Computed values

## monoclinic Au1 Ca1 Pd1 (space group C2/m, no. 12)
HSE results
DOS near E_F (about ±0.4 eV): 0.278 states/eV per atom

## GaSF (space group Pnnm), sheet, 2 layers
HSE06+BSE results
E_B of the lowest-lying direct exciton: 0.850 eV
optical gap (lowest bright exciton): 4.172 eV

## monoclinic As1 Ga3 In3 P5 (space group Pm, no. 6)
HSE results
G_VRH: 32.52 GPa
VRH Young's modulus: 84.28 GPa
energy of mixing ΔE_mix (reference states: InGaP2 and InGaAs2, both in space group Cmmm): 2.060 meV/atom
polycrystalline Poisson's ratio ν (Hill average): 0.296
Vickers hardness (empirical model): 4.911 GPa
polycrystalline P-wave velocity: 5.043 km s⁻¹

## kesterite Cu2ZnGeS4 (space group I-4), Pd substituting for Zn, 1 in 5
r²SCAN-L results
remark: doubtful: it includes the strain energy of another functional's geometry
substitution energy: 2.0 eV

## Ba3WO6 (space group C2/m), H substituting for O (3-fold site), 1 in 24
r²SCAN results
substitution energy: 4.7 eV

## PtAuCuIn (space group I-4m2)
PET-OMat-S (machine-learned potential) results
average volume per atom: 17 Å³/atom

## orthorhombic Al3 Ni5 (space group Cmmm, no. 65)
r²SCAN+rVV10 results
DOS near E_F (about ±0.4 eV): 0.437 states/eV per atom

## Ga2AlBP4 (space group P3m1), neutral P-on-Al antisite, 32-atom cell
r²SCAN results
remark: doubtful
total magnetization of the cell: 0.222 Bohr magnetons
maximum local spin moment: 0.049 Bohr magnetons

## Au1 Co3 Sn2, (10-10)-oriented film, ≈11-Å-thick layer with the outermost Sn substituted by Bi, indices in the ordered crystal's lattice basis
r²SCAN results
magnetic moment: 0.7 μ_B/atom

## orthorhombic Hf1 La2 O7 Zr1 (space group Imma, no. 74), neutral hafnium self-interstitial (Hf(i)), 44 atoms per supercell
DD-RSH-CAM results
calculated max. energy gap near E_F: 3.461 eV
calculated ε(lowest unoccupied) − ε(highest occupied): 3.216 eV

## orthorhombic Mo1 Nb11(010) surface (space group Cmmm, no. 65), 20.8 Å thick layer
r²SCAN+D3(BJ)-ATM results
surface energy γ: 2.5 J/m2

## orthorhombic Ga2 In3 P5 (space group Imm2, no. 44), neutral gallium-on-phosphorus antisite defect (GaP) (site 1 of 3), 30 atoms per supercell
GGA-PBEsol results
calculated ε(lowest unoccupied) − ε(highest occupied): 0.000 eV

## trigonal C1 N1 Nb1 Zr1 (space group P3m1, no. 156), neutral vacancy on the zirconium sublattice (VZr), vs. pure elements, 36 atoms/cell
GGA-PBEsol results
energy of formation: 5.3 eV

## tetragonal Pt3 Ti1(100) surface (space group I4/mmm, no. 139), 5.8 Å thick layer
HISS results
DOS near E_F (about ±0.2 eV): 0.567 states/eV per atom

## orthorhombic Br1 Co1 Te1 (space group Pmmn, no. 59), two-dimensional crystal, 1 layer thick
vdW-DF results
remark: doubtful: it includes the strain energy of another functional's geometry
enthalpy of formation: -0.1 eV/atom

## trigonal Al3 As2 In1 P2 (space group P3m1, no. 156), selenium at the phosphorus position (SeP) (next to 1 Al and 3 In), 1 out of 18
HSE results
remark: doubtful: it includes the strain energy of another functional's geometry
substitution energy: 0.7 eV

## TaNbW2Co8 (space group P3m1), neutral Co vacancy (site 1 of 4), 36-atom cell, from the pure elements
r²SCAN results
remark: doubtful: the cells may be in different spin or electronic states, so their differences needn't come from the stated change
energy of formation: -1.5 eV

## LiOsCl6 (space group C2/m), neutral Cl-on-Li antisite, 32-atom cell
LDA results
total magnetization of the cell: 0.000 Bohr magnetons
maximum local spin moment: 1.494 Bohr magnetons

## tetragonal B2 Nb3 (space group P4/mbm, no. 127)
BEEF-vdW results
calculated energy band gap: 0.0 eV
measured: band gap = 0 eV (metallic, no gap)

## Hf4C3O (space group Cmmm)
r²SCAN results
cell parameter a: 6.551 Å
b lattice parameter: 9.220 Å
lattice constant c: 3.261 Å

## cubic Mg8 Si1 Sn3 (space group Pm-3m, no. 221)
LDA results
G_VRH: 29.71 GPa
VRH Young's modulus: 74.10 GPa
single-crystal elastic constant C11: 83.18 GPa
single-crystal elastic constant C12: 31.59 GPa
single-crystal elastic constant C44: 32.66 GPa
polycrystalline Poisson's ratio ν (Hill average): 0.247

## perovskite SmRhO3
HSE results
maximum local spin moment: 4.878 Bohr magnetons

## LaY2Ir7Cu2 (space group C2/m), Lu substituting for Y, 1 in 6
r²SCAN results
substitution energy: 0.0 eV

## orthorhombic Pd3 Se4 Tl2 (space group Fmmm, no. 69), magnesium at the thallium position (MgTl), 1 out of 8
PET-OMat-S (machine-learned potential) results
remark: doubtful: it relaxed to a cell whose proportions differ from the given one's by over 8%
substitution energy: 0.0 eV